DFT results

1. VCo6Ga (space group P4/mmm): r2SCAN ΔH_f -0.03 eV atom⁻¹
2. C13H12Cl2N2OZn (space group P-1): r2SCAN+rVV10 ΔH_f -0.20 eV atom⁻¹
3. Ba3Pt2In3 (space group Cmcm): r2SCAN ΔH_f -0.74 eV atom⁻¹
4. C32H30Mn2N2O10 (space group P-1): r2SCAN+rVV10 ΔH_f -0.36 eV atom⁻¹
5. Y2ScMg (space group Imm2): r2SCAN ΔH_f 0.00 eV atom⁻¹
6. Pt2SbTe (space group R3m): r2SCAN+rVV10 ΔH_f -0.32 eV atom⁻¹
7. Tl2TeI6 (space group P21/c): r2SCAN+rVV10 ΔH_f -0.42 eV atom⁻¹
8. In3HfI7 (space group Cm): r2SCAN+rVV10 ΔH_f -0.70 eV atom⁻¹
9. Mg3IrAl3Si2 (space group P-62m): r2SCAN ΔH_f -0.37 eV atom⁻¹
10. MgTa2Co3Sb3 (space group Cc): r2SCAN ΔH_f -0.36 eV atom⁻¹
11. C14H12BrClOS (space group P1): r2SCAN+rVV10 ΔH_f -0.06 eV atom⁻¹
12. TcC4H6S4 (space group C2/m): r2SCAN+rVV10 ΔH_f -0.14 eV atom⁻¹